Computed values

Calculations on surface-bound SiH on the (100) facet of rhodium (1.16 nm² cell) with RPBE//rev-vdW-DF2 (remark: a forced packing, past saturation) yield a mean formation energy per adsorbate (14.6 per nm², against SiH4(g) and H2(g)) of -1.22 eV.
With optB88-vdW//rev-vdW-DF2, we obtain for an adlayer of CN on Al/Cu-terminated η2-CuAl(001) (axes b < c < a) (1.23 nm² cell) (remark: not checked against measurements; lies above a mixture of thinner and denser layers in rev-vdW-DF2) a mean formation energy per adsorbate (4.9 per nm², against CH4(g), NH3(g) and H2(g)) of 1.96 eV.
Calculations on atomic N overlayer on the Al-Ru co-terminated (110) face of RuAl (1.01 nm² cell) with r2SCAN+rVV10//rev-vdW-DF2 (remark: not checked against measurements; the surface itself rearranges; may be far too high, as forms that rebuild the surface were set aside; the slab's lower magnetic state isn't used) yield a mean formation energy per adsorbate (14.8 per nm², against N2(g)) of -0.17 eV and a mean formation energy per adsorbate (15.8 per nm², against N2(g)) of 0.73 eV.
With optB88-vdW//rev-vdW-DF2, we obtain for an adlayer of EtCp on Al-terminated NiAl(100) (1.49 nm² cell) (remark: not checked against measurements; a forced packing, past saturation) a mean formation energy per adsorbate (5.4 per nm², against CH4(g) and H2(g)) of 6.61 eV.
With optB88-vdW//rev-vdW-DF2, we obtain for an OH adlayer on Al-terminated tetragonal D0₂₃ ZrAl3(110) (1.47 nm² cell) (remark: not checked against measurements) a mean formation energy per adsorbate (0.7 per nm², against H2O(g) and H2(g)) of -1.75 eV and a mean formation energy per adsorbate (2.0 per nm², against H2O(g) and H2(g)) of -1.74 eV.